Relaxed structures from a DFT study of the recoil ejection of O from the surface of initially bare Al(110), then modified (added O: 13.3 per nm²)

They can include metastable forms, forms that only their symmetry keeps from distorting, and reference structures, such as a clean host or a free molecule. Many lattices were held, and may come from another functional. Learned potentials proposed many of the starting structures, and made any amorphous part.

A slab (64 Al and 12 O atoms), relaxed in r2SCAN with the first 24 atoms held:
76
Lattice="11.281 0 0 0 7.9769 0 0 0 26.7" pbc="T T F"
Al 1.41 1.994 2
Al 4.23 1.994 2
Al 7.051 1.994 2
Al 9.871 1.994 2
Al 1.41 5.983 2
Al 4.23 5.983 2
Al 7.051 5.983 2
Al 9.871 5.983 2
Al 0 0 3.41
Al 2.82 0 3.41
Al 5.641 0 3.41
Al 8.461 0 3.41
Al 0 3.988 3.41
Al 2.82 3.988 3.41
Al 5.641 3.988 3.41
Al 8.461 3.988 3.41
Al 1.41 1.994 4.82
Al 4.23 1.994 4.82
Al 7.051 1.994 4.82
Al 9.871 1.994 4.82
Al 1.41 5.983 4.82
Al 4.23 5.983 4.82
Al 7.051 5.983 4.82
Al 9.871 5.983 4.82
Al 2.842 7.954 6.245
Al 0.006 4.016 6.274
Al 2.843 4.016 6.274
Al 5.641 4.024 6.272
Al 8.445 3.999 6.265
Al 5.634 7.932 6.286
Al 0.01 7.958 6.282
Al 8.451 7.955 6.261
Al 4.272 1.986 7.638
Al 1.386 2 7.661
Al 7.06 1.959 7.676
Al 9.868 1.988 7.686
Al 1.44 5.992 7.743
Al 7.025 6.004 7.803
Al 9.89 6.006 7.766
Al 4.162 5.96 7.975
Al 2.779 0.222 9.131
Al 5.712 3.898 9.102
Al 5.659 0.047 9.237
Al 0.012 0.053 9.206
Al 2.82 3.669 9.239
Al 0.051 3.979 9.162
Al 8.51 3.974 9.201
Al 8.47 0.036 9.267
Al 1.772 5.998 10.405
Al 9.849 5.983 10.531
Al 7.159 2.045 10.597
Al 9.934 2.036 10.607
Al 7.075 5.92 10.587
Al 4.353 5 11.091
Al 3.949 7.524 11.369
Al 3.07 2.428 11.657
O 4.068 1.069 12.304
O 6.799 2.2 12.343
O 10.262 2.16 12.364
O 4.016 3.784 12.363
Al 0.191 6.149 12.558
O 1.721 2.348 12.796
Al 6.038 6.434 12.928
Al 5.609 1.102 13.223
Al 0.324 1.317 13.249
O 0.401 7.624 13.376
O 0.12 4.68 13.561
Al 6.909 3.435 13.69
Al 10.102 3.396 13.705
O 5.855 4.92 13.916
O 8.509 3.738 14.127
Al 4.38 3.863 14.111
Al 1.403 3.534 14.155
O 5.499 2.472 14.412
O 0.043 2.437 14.65
O 2.866 4.02 14.872
